Calculated properties

polar Pca2₁ Hf0.5Zr0.5O2 containing Y on 12.5% of cation sites together with compensating O-site vacancies on 3.12% of O sites, (111) film at -2% biaxial strain, one quasi-random Hf14Zr14Y4O62 cell, single domain, axis 1 the long one and 3 along the polarization as counted from fluorite by DFT-r2SCAN (remark: not checked against measurements) -> elastic modulus C11 368 GPa, elastic modulus C22 399 GPa, elastic modulus C33 403 GPa, elastic modulus C23 143 GPa, elastic modulus C13 132 GPa, elastic modulus C12 157 GPa
wurtzite GaN with B on 8.33% of the cation sites, (0001) film at 0% biaxial strain, one quasi-random Ga44B4N48 cell, single domain by DFT (LDA) (remark: not checked against measurements) -> elastic modulus C11 388 GPa, elastic modulus C12 142 GPa, elastic modulus C13 105 GPa, elastic modulus C33 426 GPa, elastic modulus C44 104 GPa
wurtzite AlN with Fe on 4.17% of the cation sites, stress-free, one quasi-random Al46Fe2N48 cell, single domain by r²SCAN+rVV10 (remark: not checked against measurements) -> elastic modulus C11 400 GPa, elastic modulus C12 141 GPa, elastic modulus C13 110 GPa, elastic modulus C33 378 GPa, elastic modulus C44 119 GPa
wurtzite GaN with Zn on 8.33% of the cation sites and Sn on 8.33% of the cation sites, stress-free, one quasi-random Ga40Zn4Sn4N48 cell, single domain by r²SCAN+rVV10 (remark: not checked against measurements) -> elastic modulus C11 340 GPa, elastic modulus C12 133 GPa, elastic modulus C13 99 GPa, elastic modulus C33 366 GPa, elastic modulus C44 88 GPa
ZrO2 (polar orthorhombic, No. 29) doped with Al and Ta on 6.25% and 6.25% of the cation sites respectively, (001) film at -2% biaxial strain, one quasi-random Zr28Al2Ta2O64 cell, single domain, axis 1 the long one and 3 along the polarization as counted from fluorite by DFT-r2SCAN (remark: not checked against measurements) -> elastic modulus C11 403 GPa, elastic modulus C22 385 GPa, elastic modulus C33 395 GPa, elastic modulus C23 149 GPa, elastic modulus C13 123 GPa, elastic modulus C12 171 GPa
wurtzite GaN with La on 8.33% of the cation sites, (0001) film at -1% biaxial strain, one quasi-random Ga44La4N48 cell, single domain by DFT-PBEsol (remark: not checked against measurements) -> elastic modulus C11 300 GPa, elastic modulus C12 136 GPa, elastic modulus C13 105 GPa, elastic modulus C33 329 GPa, elastic modulus C44 73 GPa
Ge-alloyed polar Pca2₁ ZrO2 with Ge on 6.25% of cation sites, (001) film at -2% biaxial strain, one quasi-random Zr30Ge2O64 cell, single domain, axis 1 the long one and 3 along the polarization as counted from fluorite by r²SCAN+rVV10 (remark: not checked against measurements) -> elastic modulus C11 400 GPa, elastic modulus C22 385 GPa, elastic modulus C33 411 GPa, elastic modulus C23 146 GPa, elastic modulus C13 123 GPa, elastic modulus C12 175 GPa
wurtzite-structure AlN containing 8.33 at.% gallium and 8.33 at.% gadolinium relative to total cations, stress-free, one quasi-random Al40Ga4Gd4N48 cell, single domain by DFT-PBEsol (remark: not checked against measurements) -> elastic modulus C11 326 GPa, elastic modulus C12 133 GPa, elastic modulus C13 111 GPa, elastic modulus C33 313 GPa, elastic modulus C44 91 GPa
polar orthorhombic (Pca21) ZrO2 with Ca on 3.12% of the cation sites, compensating vacancies on 1.56% of the O sites and uncompensated vacancies on 3.12% of the O sites, stress-free, one quasi-random Zr31CaO61 cell, single domain, axis 1 the long one and 3 along the polarization as counted from fluorite by DFT-r2SCAN (remark: not checked against measurements) -> elastic modulus C11 331 GPa, elastic modulus C22 360 GPa, elastic modulus C33 356 GPa, elastic modulus C23 123 GPa, elastic modulus C13 106 GPa, elastic modulus C12 134 GPa
wurtzite GaN with Sb on 8.33% of the cation sites, stress-free, one quasi-random Ga44Sb4N48 cell, single domain by DFT-PBEsol (remark: not checked against measurements; the gap is narrow, which makes responses unsure) -> elastic modulus C11 285 GPa, elastic modulus C12 109 GPa, elastic modulus C13 96 GPa, elastic modulus C33 331 GPa, elastic modulus C44 80 GPa
Ti-alloyed polar Pca2₁ HfO2 with Ti on 6.25% of cation sites, (111) film at 0% biaxial strain, one quasi-random Hf30Ti2O64 cell, single domain, axis 1 the long one and 3 along the polarization as counted from fluorite by DFT-r2SCAN (remark: not checked against measurements) -> elastic modulus C11 330 GPa, elastic modulus C22 401 GPa, elastic modulus C33 397 GPa, elastic modulus C23 121 GPa, elastic modulus C13 84 GPa, elastic modulus C12 118 GPa
Sc-substituted wurtzite AlN (16.7% cation-site substitution), (0001) film at -3% biaxial strain, one quasi-random Al40Sc8N48 cell, single domain by DFT (LDA) (remark: not checked against measurements) -> elastic modulus C11 382 GPa, elastic modulus C12 182 GPa, elastic modulus C13 138 GPa, elastic modulus C33 360 GPa, elastic modulus C44 85 GPa
polar orthorhombic (Pca21) ZrO2 with Si on 12.5% of the cation sites, with the dopants filling adjacent cation planes in turn, normal to the polar phase's a axis, stress-free, Zr28Si4O64 cell, single domain, axis 1 the long one and 3 along the polarization as counted from fluorite by DFT-PBEsol (remark: not checked against measurements) -> elastic modulus C11 325 GPa, elastic modulus C22 355 GPa, elastic modulus C33 359 GPa, elastic modulus C23 135 GPa, elastic modulus C13 118 GPa, elastic modulus C12 142 GPa
wurtzite GaN with In on 16.7% of the cation sites, stress-free, one quasi-random Ga40In8N48 cell, single domain by r²SCAN+rVV10 (remark: not checked against measurements) -> elastic modulus C11 332 GPa, elastic modulus C12 133 GPa, elastic modulus C13 100 GPa, elastic modulus C33 362 GPa, elastic modulus C44 86 GPa
Ce-alloyed polar Pca2₁ HfO2 with Ce on 6.25% of cation sites, (001) film at 0% biaxial strain, one quasi-random Hf30Ce2O64 cell, single domain, axis 1 the long one and 3 along the polarization as counted from fluorite by r²SCAN+rVV10 (remark: not checked against measurements) -> elastic modulus C11 394 GPa, elastic modulus C22 408 GPa, elastic modulus C33 397 GPa, elastic modulus C23 137 GPa, elastic modulus C13 120 GPa, elastic modulus C12 157 GPa
polar Pca2₁ HfO2 containing Be on 3.12% of cation sites together with compensating O-site vacancies on 1.56% of O sites, (001) film at +2% biaxial strain, one quasi-random Hf31BeO63 cell, single domain, axis 1 the long one and 3 along the polarization as counted from fluorite by DFT (LDA) (remark: not checked against measurements) -> elastic modulus C11 307 GPa, elastic modulus C22 364 GPa, elastic modulus C33 332 GPa, elastic modulus C23 108 GPa, elastic modulus C13 94 GPa, elastic modulus C12 105 GPa